Simulation summary

* K$_2$CaC$_2$O$_6$ (space group No. 166): B3LYP energy of formation -2.16 eV per atom
* CsScSe$_2$O$_6$ (space group No. 62): PBE+D3 energy of formation -1.80 eV per atom